When the Sn-Ta pair (Sn(Hf)–Ta(Hf)) in monoclinic hafnium dioxide (charge 0, spin 1/2, about C1 symmetry, nucleus: O with 1 Ta at 2.10 Å, 2 Hf at 2.14 to 2.23 Å and 1 Sn at 2.41 Å, 2.41 Å from the atom with the most spin) is calculated with DD-PBE0 on HSE06 geometries (remark: this charge is never the stable one), the ¹⁷O Fermi contact term is -46.2 MHz, the anisotropic part b of the ¹⁷O hyperfine interaction (A∥ = a_iso + 2b) is -4.19 MHz and the N↑ − N↓ in the atom's Voronoi cell is 0.051 electrons. We ran HSE06 hybrid DFT on S replacing O in monoclinic zirconium oxide (charge +1, spin 1/2, on the O site with 3 Zr at a mean 2.09 Å, about C1 symmetry, nucleus: O with 3 Zr at 2.07 to 2.25 Å and 1 S at 2.34 Å, 2.34 Å from the atom with the most spin) (remark: this charge is never the stable one) and found that its ¹⁷O Fermi contact term is -55.2 MHz, its anisotropic part b of the ¹⁷O hyperfine interaction (A∥ = a_iso + 2b) is -46.0 MHz, its ¹⁷O quadrupole coupling constant is -3.28 MHz, its EFG asymmetry (V_xx − V_yy)/V_zz is 0.29, its N↑ − N↓ in the atom's Voronoi cell is 0.276 electrons and its spin-up minus spin-down s occupation in the atom's PAW sphere is 0.008 electrons. We ran r²SCAN on HSE06 geometries on the Ga-O pair (Ga(Al)–O(i)) in alpha-aluminium oxide (charge +1, spin 1/2, about C1 symmetry, nucleus: O with 4 Al at 1.85 to 2.05 Å, 2.26 Å from the atom with the most spin) (remark: in a test radical the isotropic part was over 25% off the all-electron value) and found that its ¹⁷O Fermi contact term is -31.5 MHz and its anisotropic part b of the ¹⁷O hyperfine interaction (A∥ = a_iso + 2b) is -23.1 MHz. We ran DD-PBE0 on HSE06 geometries on the Mg-Y pair (Mg(Hf)–Y(Hf)) in ordered Hf0.5Zr0.5O2 in Pc (polar orthorhombic phase, Hf and Zr in alternate (001) planes, charge 0, spin 1/2, about C1 symmetry, nucleus: O with 2 Hf at 2.09 to 2.13 Å, 1 O at 2.17 Å and 1 Zr at 2.21 Å, 2.17 Å from the atom with the most spin) (remark: a lower, rearranged state exists) and found that its ¹⁷O Fermi contact term is -56.7 MHz, its anisotropic part b of the ¹⁷O hyperfine interaction (A∥ = a_iso + 2b) is -59.4 MHz, its ¹⁷O quadrupole coupling constant is -5.10 MHz and its N↑ − N↓ in the atom's Voronoi cell is 0.362 electrons. We ran HSE06 hybrid DFT on F on O's site next to P on Si's site in HfSiO4 in I41/amd (charge +1, spin 1/2, about Cs symmetry, nucleus: O with 1 P at 1.54 Å and 2 Hf at 2.26 Å, 1.54 Å from the atom with the most spin) (remark: this charge is never the stable one) and found that its ¹⁷O Fermi contact term is -56.5 MHz, its anisotropic part b of the ¹⁷O hyperfine interaction (A∥ = a_iso + 2b) is -15.3 MHz, its ¹⁷O quadrupole coupling constant is -5.30 MHz, its EFG asymmetry (V_xx − V_yy)/V_zz is 0.51, its N↑ − N↓ in the atom's Voronoi cell is 0.084 electrons and its spin-up minus spin-down s occupation in the atom's PAW sphere is 0.006 electrons.